Computed values

Within r2SCAN, the (110) facet of ruthenium silicide (Ru<sub>5</sub>Si<sub>3</sub>) in Pbam is found to have a surface energy of 2.34 J/m^2.
Within r²SCAN+rVV10, the (0001) facet of tantalum telluride (Ta<sub>2</sub>Te<sub>3</sub>) in P6<sub>3</sub>/mmc is found to have a surface energy of 0.18 J/m^2.
the Ba<sub>2</sub>Cu<sub>2</sub>Nd<sub>2</sub>O<sub>11</sub>Ti<sub>2</sub>(112) surface in P4/mmm was studied in r2SCAN, where its surface energy equals 1.26 J/m^2.
the CdN<sub>2</sub>Si(110) surface in I-42d was studied in r²SCAN+rVV10, where its surface energy equals 2.23 J/m^2.
Within r2SCAN, the (100) surface of half-Heusler LiGaSn in F-43m is found to have a surface energy of 0.82 J/m^2.
Within r2SCAN, the (10-14) facet of scandium niobium aluminum boride (Sc<sub>2</sub>NbAlB<sub>8</sub>) in P6/mmm is found to have a surface energy of 2.52 J/m^2.
Within PBEsol, the (11-1) facet of nickel boride (Ni<sub>5</sub>B<sub>2</sub>) in C2/c (spin polarization neglected) is found to have a surface energy of 2.60 J/m^2.
the Ag<sub>2</sub>GeHgS<sub>3</sub>Se(010) surface in Cm was studied in r2SCAN, where its surface energy equals 0.34 J/m^2.
The (0001) surface of CsPt2Te3 in R-3m was studied in r²SCAN+rVV10, where its surface energy equals 0.18 J/m^2.
the cubic barium stannate(210) surface in Pm-3m was studied in r²SCAN+rVV10, where its surface energy equals 1.66 J/m^2.
The (301) facet of Y-Rh-In compound Y<sub>2</sub>Rh<sub>2</sub>In in P4/mbm was studied in r2SCAN, where its surface energy equals 1.24 J/m^2.
Within r²SCAN+rVV10, the ordered Mg<sub>0.25</sub>Hg<sub>0.75</sub>Te(101) surface in I-42m (remark: perhaps lowered by a distortion) is found to have a surface energy of 0.34 J/m^2.